| Compound | Symmetry | System | Method | Result |
|---|---|---|---|---|
| delta′-Ti2N | I41/amd | -1.5% biaxial strain in the (100) plane, other dimensions held | DFT-PBEsol | mean nearest-neighbour (NN) spacing 2.020 Å; minimum first-shell distance around N 2.019 Å; d_max from N to its first coordination shell 2.061 Å |
| InAl3O6 | R3 | at the lattice parameters of GaAl3O6 | DFT-PBEsol | mean nearest-neighbour (NN) spacing 1.855 Å; average In-site bond length (6 nearest neighbors) 2.138 Å |
| cobalt chromate | Pnma | under +4.5% shear between [001] and [100] | DFT-PBEsol | mean nearest-neighbour (NN) spacing 1.706 Å; minimum first-shell distance around Cr 1.639 Å; d_max from Cr to its first coordination shell 1.729 Å |
| WPtSe4 | P3m1 | at the lattice parameters of WSnSe4 | r²SCAN+rVV10 | mean nearest-neighbour (NN) spacing 2.542 Å; average Pt-site bond length (6 nearest neighbors) 2.497 Å |
| PtSSe | - | 2D sheet | DFT-r2SCAN | mean nearest-neighbour (NN) spacing 2.466 Å; z_max − z_min of the atomic positions 2.909 Å; unit-cell parameter a 3.502 Å; average Pt-site bond length (6 nearest neighbors) 2.493 Å |
| Ga3Se2S | Cm | - | PBE+D3(BJ) | mean nearest-neighbour (NN) spacing 2.406 Å; unit-cell parameter a 18.99 Å; b 3.714 Å; c lattice constant 8.991 Å; conventional unit cell angle β 117.3 °; average Ga-site bond length (4 nearest neighbors) 2.435 Å |
| RhPtO4 | Cmmm | [010] axis strained by +1.5%, remaining dimensions unchanged | DFT-PBEsol | mean nearest-neighbour (NN) spacing 1.972 Å; minimum first-shell distance around Rh 1.975 Å; d_max from Rh to its first coordination shell 1.983 Å |
| GeSi5N8 | Pm | +2.4% biaxial strain in the (010) plane, other dimensions held | DFT-PBEsol | mean nearest-neighbour (NN) spacing 1.773 Å; minimum first-shell distance around N 1.754 Å; d_max from N to its first coordination shell 1.878 Å |
| CuSn4 | I4/mmm | on the lattice of CuIn4 | DFT-PBE | mean nearest-neighbour (NN) spacing 3.048 Å; mean distance between the Sn site and its first-shell neighbors 3.240 Å |
| Fe3Co8Pd | P2/m | +2% biaxial (010) strain at constant perpendicular cell length | DFT-PBEsol | mean nearest-neighbour (NN) spacing 2.481 Å; minimum first-shell distance around Pd 2.551 Å; d_max from Pd to its first coordination shell 2.604 Å |
| Ba2TiSnO6 | P4mm | at the lattice parameters of Pb2TiSnO6 | rVV10 | mean nearest-neighbour (NN) spacing 2.112 Å; average Ba-site bond length (8 nearest neighbors) 2.777 Å |
| CoAuSi2 | Pmn21 | [100] axis strained by -3.6%, remaining dimensions unchanged | DFT-PBE | mean nearest-neighbour (NN) spacing 2.335 Å; minimum first-shell distance around Si 2.294 Å; d_max from Si to its first coordination shell 2.666 Å |
| ZnGePSb | Pmm2 | at the lattice parameters of ZnSiPSb | DFT-PBE | mean nearest-neighbour (NN) spacing 2.422 Å; average Ge-site bond length (4 nearest neighbors) 2.508 Å |
| SnGe7Si4 | P3m1 | +3% biaxial strain in the (0001) plane, other dimensions held | DFT-PBEsol | mean nearest-neighbour (NN) spacing 2.474 Å; minimum first-shell distance around Ge 2.429 Å; d_max from Ge to its first coordination shell 2.512 Å |
| NaGaSSe | - | sheet | DFT-PBE | mean nearest-neighbour (NN) spacing 2.633 Å; z_max − z_min of the atomic positions 6.364 Å; unit-cell parameter a 3.527 Å; average Na-site bond length (4 nearest neighbors) 2.954 Å |
| NbAl5 | R-3c | at the lattice parameters of VAl5 | DFT-PBE | mean nearest-neighbour (NN) spacing 2.697 Å; average Nb-site bond length (12 nearest neighbors) 2.789 Å |